The (001) surface of PbI₂ (lead(II) iodide) in P4₂/mnm (7.1 Å thick film) was studied in LDA, where its electron affinity equals 4.34 eV.